Q: What does revTPSS give for a neutral indium-site vacancy (VIn) in InAl₅ intermetallic (C2/m) (36-atom supercell, In-rich conditions) (remark: doubtful: it includes the strain energy of another functional's geometry)?
A: The defect formation energy is 0.54 eV.

Q: What does PET-MAD-S 1.6 (machine-learned potential) give for a neutral zinc-site vacancy (VZn) in Be₃ZnO₃Se (Pm) (relative to the pure elements, supercell of 32 atoms)?
A: The defect formation energy is 0.93 eV.